DFT results

orthorhombic CmSb₃O₉ [Cmcm] by HSE06 -> calculated direct gap Eg^dir 3.34 eV, calculated fundamental gap including spin–orbit effects 3.26 eV
Si [P21/m] by HSE06 -> calculated direct gap Eg^dir 0.80 eV, calculated fundamental gap including spin–orbit effects 0.80 eV [observed: Si (Fd-3m): smallest direct gap 3.4 eV (298 K, at Γ); Si (α): band gap 1.1 eV]